{"compound": "Zn2PbSeS3", "space_group": "Cm", "method": "DFT-LDA", "ΔHf [eV per atom]": -0.5}
{"compound": "CdHgZnS₃", "space_group": "Cm", "method": "PET-OMat-S (machine-learned potential)", "wavenumber of the lowest-lying optical phonon at the Brillouin zone centre (negative if imaginary) [cm⁻¹]": 36.43, "average lattice thermal conductivity at 300 K [W m⁻¹ K⁻¹]": 2.321, "isotropic average of the lattice thermal conductivity tensor at 300 K in the absence of isotopic disorder [W m⁻¹ K⁻¹]": 2.347}
{"compound": "CaIn₄Bi₂", "space_group": "C2/m", "method": "N12", "ΔHf [eV per atom]": -0.2}
{"compound": "GeSiC₂", "space_group": "R3m", "system": "-1% uniaxial strain along [0001]", "method": "GFN1-xTB (tight binding)", "energy relative to the unstrained structure [meV atom⁻¹]": 1.474, "uniaxial stress (tension positive) [GPa]": -3.902}
{"compound": "Mo₂GeSi₃", "space_group": "Amm2", "method": "r²SCAN", "average volume per atom [Å³ per atom]": 14}
{"compound": "Cs₂KCuF₆ double perovskite", "system": "-0.8% biaxial strain in the (111) plane", "method": "GGA-PBEsol", "maximum spin magnetic moment on a single atom [μ_B]": 1.121, "energy relative to the unstrained structure [meV atom⁻¹]": 0.419, "average in-plane stress (σxx + σyy)/2 (tensile > 0) [GPa]": -0.473}
{"compound": "TiCoNi", "space_group": "Imma", "method": "r²SCAN", "remark": "doubtful", "ρ_calc [g/cm^3]": 7.419, "avg. NN distance rNN [Å]": 2.467, "avg. distance from Co to its 6 NNs [Å]": 2.349, "avg. distance from Ni to its 6 NNs [Å]": 2.366}
{"compound": "LiTaN₂", "space_group": "I4̄2d", "method": "PET-MAD-S 1.6 (machine-learned potential)", "remark": "without LO-TO splitting", "top zone-centre optical mode [cm⁻¹]": 883}
{"compound": "Cs2HfBr5I", "space_group": "I4mm", "system": "-2% uniaxial strain along [110]", "method": "HSE", "theoretical minimum direct band gap [eV]": 3.807}
{"compound": "Mg₂ZrO₄", "space_group": "C2/m", "method": "GGA-PBEsol", "remark": "without LO-TO splitting", "top zone-centre optical mode [cm⁻¹]": 709}
{"compound": "Si₅C₃", "space_group": "R3m", "system": "+2% uniaxial strain along [0001], other dimensions held", "method": "HSE12s", "DOS within ~0.2 eV of EF [states/eV per atom]": 0.156}
{"compound": "dibarium germanate (Ba₂GeO₄)", "space_group": "Ama2", "method": "r²SCAN", "average volume per atom [Å³ per atom]": 18}
{"compound": "CsRbCd2As2", "space_group": "P-3m1", "method": "HSE", "ΔHf [eV per atom]": -0.5}
{"compound": "La2AuAl7", "space_group": "P-4m2", "system": "on the lattice of Sr2AuAl7", "method": "OFR2", "remark": "doubtful", "DOS within ~0.2 eV of EF [states/eV per atom]": 0.314}
{"compound": "YScAs2O8", "space_group": "I-4m2", "method": "HSE", "average volume per atom [Å³ per atom]": 12}
{"compound": "CoAl₄", "space_group": "R3̄m", "method": "HSE", "ΔHf [eV per atom]": -0.1, "experimental value": "CoAl4 (phase not stated): formation enthalpy = -38.5 kcal/mol, or -0.334 eV/atom (298 K)"}
{"compound": "InGa3As4", "space_group": "Amm2", "method": "WC", "average volume per atom [Å³ per atom]": 24}
{"compound": "La₂WN₄", "space_group": "Fddd", "method": "r²SCAN", "ΔHf [eV per atom]": -1.4}
{"compound": "Ti3CuN2", "space_group": "P63/mmc", "method": "HISS", "theoretical electronic band gap [eV]": 0.0}
{"compound": "CrB-type tungsten monoboride", "system": "-0.5% uniaxial strain along [001]", "method": "TM", "DOS within ~0.2 eV of EF [states/eV per atom]": 0.399, "average electron speed at the Fermi level [10⁵ m/s]": 6.669, "energy relative to the unstrained structure [meV atom⁻¹]": 0.341, "uniaxial stress (tension positive) [GPa]": -2.093}
{"compound": "NbBSe", "space_group": "R3̄m", "method": "optB88-vdW", "remark": "doubtful: it includes the strain energy of another functional's geometry", "ΔHf [eV per atom]": -0.8}
{"compound": "Fr₂PI₅", "space_group": "I4mm", "method": "r²SCAN+D3(BJ)-ATM", "reciprocal of the direction-averaged inverse hole effective mass [m₀]": 1.532}
{"compound": "CrNiP", "space_group": "P6̄2m", "method": "SevenNet-l3i5 (machine-learned potential)", "ΔHf [eV per atom]": -0.6}
{"compound": "CdSe", "space_group": "Fm-3m", "system": "-1% biaxial strain in the (001) plane", "method": "HSE12", "remark": "doubtful", "theoretical electronic band gap [eV]": 0.7, "experimental value": "unstrained CdSe (phase not stated): band gap = 1.74 eV (bulk material)"}